Calculated properties

Compound & System & Theory & Remark & Shortest interatomic distance between Ta and N [angstrom] & Mean per-bond change in bond vector at large distances from the dopants [angstrom] \\
\hline
substrate-free HfO$_2$ film 6 cation layers thick, cut parallel to the (001) plane of the monoclinic P21/c crystal & 2×1 cell, bare, 1 Ta on Hf sites and 1 N on O sites per 53 Å² cell, dopants in the middle layers & r²SCAN+rVV10 & not checked against measurements & 1.96 & 0.01 \\